[GGA-PBEsol] Mg2ZrO4 (Pbam): speed of sound (shear waves, polycrystal) = 4.277 km s⁻¹, Debye temperature (elastic) = 629.3 K